Calculated properties

| Crystal | Method | Remark | Result |
|---|---|---|---|
| magnesium chloride (0001) [P-3m1]/copper aluminum ditelluride (103) [I-42d] interface | r2SCAN+rVV10 | - | work of separation W_sep 0.115 J m-2; smallest cross-interface atomic separation 3.57 Å; dipole-induced potential shift at the interface -0.0591 eV |
| sodium chloride (110) [Fm-3m]/tin monosulfide (100) [Pnma] interface | r2SCAN+rVV10 | - | work of separation W_sep 0.293 J m-2; smallest cross-interface atomic separation 3.05 Å; dipole-induced potential shift at the interface 0.265 eV |
| Pm-3m KMgF3(110) on Fm-3m BaF2(111) | r2SCAN+rVV10 | - | work of separation W_sep 1.06 J m-2; smallest cross-interface atomic separation 1.94 Å; dipole-induced potential shift at the interface 1.28 eV |
| hafnium oxide (111) [Fm-3m]/calcium scandate (100) [Pnma] interface | r2SCAN+rVV10 | - | work of separation W_sep 1.26 J m-2; smallest cross-interface atomic separation 2.09 Å; dipole-induced potential shift at the interface 1.49 eV |
| cobalt(10-11) [P63/mmc]/beryllium fluoride (10-10) [P3121] interface | r2SCAN+rVV10 | this method failed a lab check: work of separation | work of separation W_sep 0.674 J m-2 |
| sodium chloride (100) [Fm-3m]/AgScSe2(10-12) [P-3m1] interface, fit 2 | r2SCAN+rVV10 | - | work of separation W_sep 0.451 J m-2; smallest cross-interface atomic separation 2.75 Å; dipole-induced potential shift at the interface -1.20 eV |
| niobium gallium carbide (0001) [P63/mmc]/aluminum nitride (11-20) [P63mc] interface, fit 3 | r2SCAN+rVV10 | this method failed a lab check: work of separation | work of separation W_sep 2.86 J m-2 |
| sodium(110) [Im-3m]/ditungsten carbide (010) [Pbcn] interface | r2SCAN+rVV10 | - | work of separation W_sep 1.92 J m-2; smallest cross-interface atomic separation 2.50 Å |
| magnesium silicon nitride (010) [Pna21]/zinc silicon nitride (010) [Pna21] interface | r2SCAN+rVV10 | - | work of separation W_sep 4.84 J m-2; smallest cross-interface atomic separation 1.75 Å; dipole-induced potential shift at the interface -0.963 eV |
| magnesium oxide (100) [Fm-3m]/Ca4P2O(001) [I4/mmm] interface | r2SCAN+rVV10 | - | work of separation W_sep 0.669 J m-2; smallest cross-interface atomic separation 2.44 Å; dipole-induced potential shift at the interface -0.670 eV |
| nickel monoaluminide (110) [Pm-3m]/In4Sn3O12(001) [P-1] interface | r2SCAN+rVV10 | this method failed a lab check: work of separation | work of separation W_sep 2.11 J m-2 |
| iron(110)/niobium pentoxide (100) interface | r2SCAN+rVV10 | this method failed a lab check: a work of adhesion's change between two substrates | work of separation W_sep 1.93 J m-2; interfacial work of adhesion (bounded above by 2γ of the metal) 1.93 J m-2; Young's contact angle 109 ° |
| boron nitride (0001) [P63/mmc]/Sb2Te2Se(0001) [R-3m] interface | r2SCAN+rVV10 | - | work of separation W_sep 0.295 J m-2; smallest cross-interface atomic separation 3.63 Å; dipole-induced potential shift at the interface -0.214 eV |
| Fm-3m TiN(100) on Fm-3m ZrC(100) | r2SCAN+rVV10 | - | work of separation W_sep 1.33 J m-2; smallest cross-interface atomic separation 2.09 Å; contact potential difference Φ(TiN) − Φ(ZrC) -1.30 eV |
| lead selenide (110) [Fm-3m]/manganese dioxide (110) [P42/mnm] interface, fit 2 | r2SCAN+rVV10 | - | work of separation W_sep 1.15 J m-2; smallest cross-interface atomic separation 2.22 Å; dipole-induced potential shift at the interface -2.28 eV |
| I-4 ZnIn2Se4(100) on F-43m GaAs(110) | r2SCAN+rVV10 | - | work of separation W_sep 0.523 J m-2; smallest cross-interface atomic separation 2.36 Å; dipole-induced potential shift at the interface 0.929 eV |
| aluminum nitride (10-10) [P63mc]/beryllium oxide (10-10) [P63mc] interface | r2SCAN+rVV10 | - | work of separation W_sep 1.23 J m-2; smallest cross-interface atomic separation 1.69 Å; dipole-induced potential shift at the interface 0.260 eV |
| aluminum(100) [Fm-3m]/iron borate (10-14) [R-3c] interface | r2SCAN+rVV10 | this method failed a lab check: work of separation | work of separation W_sep 1.49 J m-2 |
| cadmium chloride (0001) [R-3m]/praseodymium(III) oxide (0001) [P-3m1] interface, fit 2 | r2SCAN+rVV10 | - | work of separation W_sep 0.246 J m-2; smallest cross-interface atomic separation 3.12 Å; dipole-induced potential shift at the interface -0.0356 eV |
| magnesium silicide (110) [Fm-3m]/arsenic triselenide (010) [P21/c] interface | r2SCAN+rVV10 | - | work of separation W_sep 0.736 J m-2; smallest cross-interface atomic separation 2.55 Å; dipole-induced potential shift at the interface -0.686 eV |
| Fd-3m Si(110) on Fd-3m La2Hf2O7(110) | r2SCAN+rVV10 | - | work of separation W_sep 1.34 J m-2; smallest cross-interface atomic separation 1.72 Å; dipole-induced potential shift at the interface 2.06 eV |
| zinc sulfide (110) [F-43m]/lanthanum fluorosulfide (001) [P4/nmm] interface | r2SCAN+rVV10 | - | work of separation W_sep 0.304 J m-2; smallest cross-interface atomic separation 2.47 Å; dipole-induced potential shift at the interface 0.530 eV |
| magnesium bromide (0001) [P-3m1]/strontium oxide (100) [Fm-3m] interface | r2SCAN+rVV10 | - | work of separation W_sep 0.244 J m-2; smallest cross-interface atomic separation 3.40 Å; dipole-induced potential shift at the interface -0.182 eV |
| molybdenum(111) [Im-3m]/pentatitanium trisilicide (0001) [P63/mcm] interface | r2SCAN+rVV10 | - | work of separation W_sep 5.22 J m-2; smallest cross-interface atomic separation 2.52 Å; contact potential difference Φ(Mo) − Φ(Ti5Si3) 1.10 eV |
| ZrIr3(100) [Pm-3m]/iron(100) [Im-3m] interface | r2SCAN+rVV10 | - | work of separation W_sep 6.59 J m-2; smallest cross-interface atomic separation 2.55 Å; contact potential difference Φ(ZrIr3) − Φ(Fe) 1.35 eV |
| I41/a SrMoO4(001) on I41/a SrWO4(001) | r2SCAN+rVV10 | - | work of separation W_sep 1.36 J m-2; smallest cross-interface atomic separation 2.56 Å; dipole-induced potential shift at the interface 0.00522 eV |
| silver(111) [Fm-3m]/scandium trialuminide (111) [Pm-3m] interface | r2SCAN+rVV10 | - | work of separation W_sep 2.44 J m-2; smallest cross-interface atomic separation 2.74 Å; contact potential difference Φ(Ag) − Φ(ScAl3) 0.108 eV |
| R-3m PdCoO2(01-12) on P63mc GaN(0001)A | r2SCAN+rVV10 | this method failed a lab check: work of separation | work of separation W_sep 1.99 J m-2 |
| scandium niobate (11-1) [P2/c]/indium tantalate (11-1) [P2/c] interface, fit 3 | r2SCAN+rVV10 | - | work of separation W_sep 2.56 J m-2; smallest cross-interface atomic separation 1.97 Å; dipole-induced potential shift at the interface -0.157 eV |
| barium selenide (100) [Fm-3m]/tungsten diselenide (0001) [P63/mmc] interface | r2SCAN+rVV10 | - | work of separation W_sep 0.344 J m-2; smallest cross-interface atomic separation 3.50 Å; dipole-induced potential shift at the interface -0.287 eV |
| barium fluoride (110) [Fm-3m]/silver aluminum selenide (101) [I-42d] interface, fit 2 | r2SCAN+rVV10 | - | work of separation W_sep 0.627 J m-2; smallest cross-interface atomic separation 1.73 Å; dipole-induced potential shift at the interface -1.84 eV |
| P42/mnm MgF2(100) on F-43m ZnSe(100) | r2SCAN+rVV10 | - | work of separation W_sep 0.207 J m-2; smallest cross-interface atomic separation 2.35 Å; dipole-induced potential shift at the interface -0.0666 eV |